Simulation summary

- alpha-quartz O2Si (space group P3221), Sn_Si–O_i complex, charge +1, spin 1/2, about C1 symmetry: DD-PBE0 on HSE06 geometries N↑ − N↓ summed over all O atoms 1.00 electrons, N↑ − N↓ summed over all Si atoms 0.00 electrons, N↑ − N↓ summed over all Sn atoms 0.00 electrons
- Al3Ti (space group I4/mmm), v_Al^×: optB86b-vdW on r2SCAN geometries (remark: not checked against measurements) formation energy referenced to bulk Al 2.44 eV
- low-density amorphous structure of InGaZnO4 at 5.24 grams per cubic centimetre, O vacancy holding one H (charge 0; as H on metal; the missing O was bonded to 2 Ga and 1 Zn; nearest metals Ga at 1.7 Å, Ga at 1.8 Å, Zn at 3.1 Å, Zn at 3.4 Å and In at 3.8 Å): HSE06 on r2SCAN geometries (remark: not checked against measurements; a learned potential made the glass; this form is never the stable one in HSE06) standard deviation of the complete electron paramagnetic resonance line shape from hyperfine coupling to indium, gallium and hydrogen nuclei 125.7 mT, second-moment width √M2 of the full In, Ga and H ESR hyperfine envelope omitting the nucleus with the largest share of M2 77.4 mT, spin participation ratio (as a fraction of a cell of about 170 atoms) 0.035
- gas-phase reaction AsOBr3⁻ → AsBr3⁻ + O: ωB97M-V//ωB97X-D3(BJ) (remark: not checked against measurements) E_diss at 0 K 4.05 eV